Computed values

Within DFT (r2SCAN), Fe3NiPt4 (Pmma) is found to have a cell length a of 8.703 angstrom, a b lattice parameter of 5.478 angstrom and a c-axis length of 4.601 angstrom.
Nitrogen-site silicon (Si_N) in N2NaTa (I-42d) (1/16 substitution) was studied in DD-RSH-CAM (remark: doubtful), where its computed width of the largest electronic gap close to E_F equals 1.699 eV.
Within hybrid DFT (HSE06), Cu substituting for Ir in Ir4Ni (C2/m) (1 in 24) (remark: doubtful: it includes the strain energy of another functional's geometry) is found to have a substitutional energy of 0.32 eV.
Within LAK, Ag substituting for Ti in TiTaAl4 (Cmcm) (1 in 6) is found to have a density of states within about 0.4 eV of the Fermi energy of 0.382 states/eV per atom.
GaLa2N3 (C2/c) was studied in DFT (r2SCAN), where its ΔE_f equals -1.27 eV atom⁻¹.
Sc2C3N6 (R32) was studied in r2SCAN+rVV10 (remark: doubtful), where its CBM effective mass equals 0.97 m0.
Within rev-vdW-DF2, ordered AlTeBr0.25Cl0.25I0.5 (P1) is found to have a V/N of 34.9 Å3/atom.
Within hybrid DFT (HSE06), a (110)-cut slab of Ag2RuSc3 (thickness ≈ 9 Å, indices referred to the ordered cell) is found to have a work function φ of 3.68 eV.
A neutral indium-on-rubidium antisite (In_Rb) in In4Rb (I4/mmm) (simulation box of 25 atoms) was studied in GAM, where its density of states within about 0.4 eV of the Fermi energy equals 0.387 states/eV per atom.
the (110) RhTi3Zn2 surface (P4mm) (film thickness 4.4 Å) was studied in DFT (r2SCAN), where its surface energy equals 1.81 J m⁻².
Copper-site nickel (Ni_Cu) in CuRu3Ta2Ti2 (R3m) (1/4 substitution) was studied in HSEsol, where its density of states within about 0.4 eV of the Fermi energy equals 0.359 states/eV per atom.
Within DFT (r2SCAN), the (100) Al3AsSb2 surface (I-4m2) (film thickness 4.3 Å) is found to have an electron affinity (EA) of 3.65 eV.
Within vdW-DF3-opt2, BeCu4Ge2Se6Te2Zn (Pm) is found to have a computed band gap of 0.00 eV.
Within WC, Fe4Zn3 (I4/mmm) is found to have a magnetic moment of 1.19 μB/atom.
Within r2SCAN+SOC, the (110) AgAuSb surface (F-43m) (film thickness 9.1 Å) is found to have a work function φ of 4.73 eV.
Within WC, a neutral Mg vacancy (site 3 of 3) in Mg6VZnO8 (P4/mmm) (32-atom cell, from the pure elements) (remark: doubtful: it includes the strain energy of another functional's geometry) is found to have a ΔE_f of 2.59 eV.
the (100) ordered Cd0.2Zn0.8Se0.2Te0.8 surface (Imm2) (film thickness 8.6 Å) was studied in DFT-PBEsol, where its ionisation energy equals 5.32 eV.
the (001) C2CsN5 surface (C2/c) (film thickness 12.0 Å) was studied in hybrid DFT (HSE06), where its electron affinity (EA) equals 1.49 eV.
Within DFT-PBEsol, titanium-site zirconium (Zr_Ti) in CoIrTi2 (R-3m) (1/16 substitution) is found to have a cell length a of 4.295 angstrom, a c-axis length of 10.52 angstrom, a doped-site bond distance d_avg, averaged over the 8 nearest neighbours of 2.702 angstrom and a volume change per atom of 1.366 %.
The (100) surface of BiPO4 (Cmcm) (3.5 Å film) was studied in PBEsol+D3(BJ), where its electron affinity (EA) equals 4.05 eV.
Within sX-LDA, AgCo4MnSe3Te5 (Cm) is found to have a magnetic moment of 0.32 μB/atom.
A two-dimensional crystal of HgPoSe2 (C2/m) (4 monolayers) was studied in DFT (LDA), where its electron affinity (EA) equals 4.80 eV.
Within DFT (r2SCAN), the (110) ordered Sn0.25Ge0.75 surface (Pmm2) (slab thickness 7.1 Å, H-passivated) is found to have a surface energy referenced to the bulk and molecular H2 of 0.449 J m⁻².
A (11-20)-cut slab of Ge2Pt2Zn (thickness ≈ 9 Å, indices referred to the ordered cell) was studied in HISS, where its work function φ equals 4.60 eV.
Cu4Zn3 (I4/mmm) was studied in DFT-PBEsol, where its density of states within about 0.4 eV of the Fermi energy equals 0.263 states/eV per atom.
SrRh6Ge3Si (P-6m2) was studied in DFT (r2SCAN), where its cell length a equals 7.154 angstrom and its c-axis length equals 3.829 angstrom.
Within DFT-PBEsol, Al2GeLa2 (Cmcm) is found to have a V/N of 24.9 Å3/atom.
the (010) Al2CoO8Te surface (Cmmm) (film thickness 9.5 Å) was studied in HSE12s (remark: doubtful: it includes the strain energy of another functional's geometry), where its surface energy equals 0.65 J m⁻².
Carbon-site boron (B_C) in CHf3Sb (Cmcm) (1/6 substitution) was studied in rMS-RPBEl, where its density of states within about 0.4 eV of the Fermi energy equals 0.421 states/eV per atom.
Within DFT (LDA), a sheet of La2GeI2 (R-3m) (3 layers) is found to have a computed smallest direct gap of 0.307 eV.
the (001) CrW surface (P4/nmm) (film thickness 18.0 Å) was studied in DFT-PBEsol, where its computed band gap equals 0.00 eV.
RuTi3 (Cmcm) was studied in DFT-PBEsol, where its ΔE_f equals -0.37 eV atom⁻¹.